DFT results

With r2SCAN+U+rVV10, we obtain for triclinic Sr4CuMn2O9 [P1] a shear modulus of 66 GPa and a Young's modulus of 167 GPa.
Calculations on Mn2Pd7Sn3 [I4/mmm] with r²SCAN yield a shear modulus of 30 GPa and a Young's modulus of 85 GPa.
With r²SCAN, we obtain for ZrCuSiAs [P4/nmm] a shear modulus of 83 GPa and a Young's modulus of 205 GPa.
Calculations on Ca3CrN3 [Cmcm] with r²SCAN yield a shear modulus of 55 GPa and a Young's modulus of 139 GPa.
Calculations on tetragonal ordered Zr1.5Ti0.5Cu [P4mm] with r²SCAN yield a shear modulus of 49 GPa and a Young's modulus of 129 GPa.
Calculations on tetragonal BeAl2S4 [I-42m] with r²SCAN yield a shear modulus of 39 GPa and a Young's modulus of 96 GPa.
Calculations on monoclinic SbAs3Te6 [Cm] with r2SCAN+rVV10 yield a shear modulus of 17 GPa and a Young's modulus of 42 GPa.
With r²SCAN, we obtain for Li3BN2 [P42/mnm] a shear modulus of 52 GPa and a Young's modulus of 126 GPa.